DFT results

- 2H-aluminum nitride, substitutional Li impurity at the Al site (Li_Al), charge -1, spin 1/2, about C3v symmetry, nucleus: N with 3 Al at 1.89 Å and 1 Li at 2.37 Å, with the most spin: DD-PBE0 on HSE06 geometries ¹⁴N isotropic hyperfine coupling constant 22.0 MHz, ¹⁴N anisotropic hyperfine constant b (A∥ = a + 2b) 34.6 MHz, quadrupolar coupling constant CQ for nitrogen-14 5.34 MHz, local spin population from Voronoi analysis 0.738 electrons
- wurtzite GaN [P63mc], Li on Ga's site next to interstitial Li, charge +1, spin 1, about Cs symmetry, nucleus: N with 4 Ga at 1.93 to 1.95 Å, 2.98 Å from the atom with the most spin, mean of 2 alike: PBEsol on HSE06 geometries ¹⁴N isotropic hyperfine coupling constant 1.15 MHz, ¹⁴N anisotropic hyperfine constant b (A∥ = a + 2b) 1.34 MHz, quadrupolar coupling constant CQ for nitrogen-14 0.33 MHz, local spin population from Voronoi analysis 0.058 electrons